monoclinic Cd3S2Se2Te2Zn3 (space group Cm, no. 8) | PBEsol+D3(BJ) (remark: doubtful: it includes the strain energy of another functional's geometry) | energy of mixing ΔE_mix (reference states: Cd3Zn3S4Se2 and Cd3Zn3Te4Se2, both in space group Cm): 18.87 meV per atom